Simulation summary

Task: estimate the DFT (PBEsol) result for Al4As3In2P2Sb in Cm.
Answer: atomic volume 24.6 A^3/atom

Task: estimate the WC result for Sn2GeGa5 in P3m1.
Answer: N(E) within ~0.4 eV of E_F 0.442 states/eV per atom